Simulation summary

r2SCAN+rVV10 predicts that the (11-20) surface of CoPtCu4 in P-3m1 (7.8 Å film) has a magnetization M of 0.3 μ_B/atom.
r²SCAN gives a gallium substitutional on boron (site 1 of 2) in orthorhombic TaNbFe2B2 in Amm2, no. 38 (substitution level 1/10) a DOS within ~0.4 eV of E_F of 0.358 states/eV per atom, a spin polarisation in the vicinity of the Fermi level of -18.39 %, a net spin magnetic moment per cell of 21.73 μ_B and a maximum local spin moment of 2.751 μ_B.
PBEsol+D3(BJ) gives the (100) surface plane of tetragonal K2MgSnTe4 in I-42m, no. 121 (film 12.8 angstroms in thickness) a theoretical E_g (direct) of 1.277 eV.
HSE predicts that Sn substituting for Si (site 1 of 2) in SiO2 in P212121 (6.25% Sn) (remark: doubtful: the cell isn't fully relaxed) has a theoretical largest spacing between adjacent energy levels near the Fermi level of 6.260 eV and a theoretical highest occupied to lowest unoccupied eigenvalue gap of 6.260 eV. Experiment gives undoped SiO2 (hexagonal, P3121) a band gap of 8.9 eV (direct).
GGA-PBEsol gives the (001) surface plane of monoclinic Y2Pt2In3 in C2/m, no. 12 (film 6.8 angstroms in thickness) a work function of 4.1 eV.
GGA-PBEsol predicts that the (010) surface of HfZr3Nb in P-1 (21.0 Å film) has a DOS within ~0.2 eV of E_F of 1.340 states/eV per atom.
HSE predicts that I substituting for Se in wurtzite MgSe in P63mc (1 in 36) has a theoretical largest spacing between adjacent energy levels near the Fermi level of 3.492 eV and a theoretical highest occupied to lowest unoccupied eigenvalue gap of 0.000 eV. Experimentally, undoped MgSe (zinc blende, F-43m) has a band gap of 4.05 eV (300 K).
rev-vdW-DF2 gives a neutral chlorine vacancy defect (4-fold site) in monoclinic Cs2AgCl7 in C2/m, no. 12 (supercell of 30 atoms) a net spin magnetic moment per cell of 0.991 μ_B and a maximum local spin moment of 0.125 μ_B.
MACE-MPA-0 (machine-learned potential) gives monoclinic CaAsP in Pm, no. 6 a volume per atom of 22 Å³ per atom.
HISS predicts that a neutral selenium vacancy defect (site 1 of 2) in a sheet of Mo2SSe2Te (supercell of 36 atoms) (remark: doubtful) has a CBM depth below vacuum of 3.8 eV.
MACE-MPA-0+D3(BJ) (machine-learned potential) gives Li4H16As3PC4O12 in P1 an E_mix (ref. LiH4PCO3 and LiH4AsCO3, both P21/c) of 0.384 meV/atom.
r²SCAN predicts that a neutral yttrium vacancy defect (next to 6 S) in trigonal Cs2Y2S3Te in P3m1, no. 156 (supercell of 32 atoms) has an average outward breathing displacement of the defect's nearest neighbours of 0.251 Å and a maximum host-atom displacement of 0.394 Å.